Calculated properties

When Cu3AgO4 (Fmmm, orthorhombic) is calculated with DFT-PBEsol, the longitudinal sound velocity vl (polycrystalline) is 5.232 km s⁻¹, the isotropic aggregate VS is 1.774 km s⁻¹ and the Debye temperature ΘD from the average sound velocity is 265.9 K.

When TaTiNb2Zn12 (I4/mmm) is calculated with DFT-PBEsol, the longitudinal sound velocity vl (polycrystalline) is 5.232 km s⁻¹, the isotropic aggregate VS is 2.950 km s⁻¹ and the Debye temperature ΘD from the average sound velocity is 400.8 K.

We ran DFT-PBEsol on Ir2Co4Pt (Imm2) and found that its longitudinal sound velocity vl (polycrystalline) is 5.452 km s⁻¹, its isotropic aggregate VS is 3.071 km s⁻¹ and its Debye temperature ΘD from the average sound velocity is 442.8 K.

We ran GFN1-xTB (tight binding) on ordered In0.6Al0.2Ga0.2P (C2221, orthorhombic) and found that its longitudinal sound velocity vl (polycrystalline) is 5.226 km s⁻¹, its isotropic aggregate VS is 2.712 km s⁻¹ and its Debye temperature ΘD from the average sound velocity is 311.5 K.

When NbVNi6 (P-6m2, hexagonal) is calculated with HSEsol, the longitudinal sound velocity vl (polycrystalline) is 6.572 km s⁻¹, the isotropic aggregate VS is 3.468 km s⁻¹ and the Debye temperature ΘD from the average sound velocity is 518.0 K.

We ran DFT-PBEsol on ordered Ti4Al0.5Ga2.5 (C2/m, monoclinic) and found that its longitudinal sound velocity vl (polycrystalline) is 6.733 km s⁻¹, its isotropic aggregate VS is 4.173 km s⁻¹ and its Debye temperature ΘD from the average sound velocity is 551.4 K.

We ran DFT-PBEsol on Mn2CoNi (I-4m2, tetragonal) (remark: doubtful) and found that its longitudinal sound velocity vl (polycrystalline) is 6.413 km s⁻¹, its isotropic aggregate VS is 3.797 km s⁻¹ and its Debye temperature ΘD from the average sound velocity is 568.1 K.

We ran PET-MAD-S 1.6 (machine-learned potential) on In6Ga2PNAs6 (P1) and found that its longitudinal sound velocity vl (polycrystalline) is 4.366 km s⁻¹, its isotropic aggregate VS is 2.382 km s⁻¹ and its Debye temperature ΘD from the average sound velocity is 271.4 K.

We ran DFT-HSE06 on W5MoAlNi (Pmm2, orthorhombic) and found that its longitudinal sound velocity vl (polycrystalline) is 5.628 km s⁻¹, its isotropic aggregate VS is 3.139 km s⁻¹ and its Debye temperature ΘD from the average sound velocity is 423.5 K.

We ran DFT-PBEsol on MnFe2Pt8 (C2/m, monoclinic) and found that its longitudinal sound velocity vl (polycrystalline) is 4.458 km s⁻¹, its isotropic aggregate VS is 2.231 km s⁻¹ and its Debye temperature ΘD from the average sound velocity is 306.7 K.

When Lu3Te2SeH3 (R32, rhombohedral) is calculated with DFT-PBEsol, the longitudinal sound velocity vl (polycrystalline) is 4.231 km s⁻¹, the isotropic aggregate VS is 2.604 km s⁻¹ and the Debye temperature ΘD from the average sound velocity is 334.2 K.

We ran DFT-PBEsol on LaRuCo2 (R3m, rhombohedral) and found that its longitudinal sound velocity vl (polycrystalline) is 4.588 km s⁻¹, its isotropic aggregate VS is 2.344 km s⁻¹ and its Debye temperature ΘD from the average sound velocity is 297.1 K.

When ZnCoTe2O6 (P21/c) is calculated with DFT-PBEsol, the longitudinal sound velocity vl (polycrystalline) is 5.164 km s⁻¹, the isotropic aggregate VS is 2.759 km s⁻¹ and the Debye temperature ΘD from the average sound velocity is 404.3 K.

We ran DFT-PBEsol on FeCo4Ge (C2/m, monoclinic) and found that its longitudinal sound velocity vl (polycrystalline) is 5.944 km s⁻¹, its isotropic aggregate VS is 2.976 km s⁻¹ and its Debye temperature ΘD from the average sound velocity is 448.7 K.

When Al3Ga3NP3As2 (Pm) is calculated with PET-MAD-S 1.6 (machine-learned potential), the longitudinal sound velocity vl (polycrystalline) is 6.218 km s⁻¹, the isotropic aggregate VS is 3.606 km s⁻¹ and the Debye temperature ΘD from the average sound velocity is 444.2 K.

We ran PET-OMAD-S (machine-learned potential) on ordered In0.25Al0.375Ga0.375P0.75Sb0.25 (Cm, monoclinic) and found that its longitudinal sound velocity vl (polycrystalline) is 5.092 km s⁻¹, its isotropic aggregate VS is 2.731 km s⁻¹ and its Debye temperature ΘD from the average sound velocity is 316.9 K.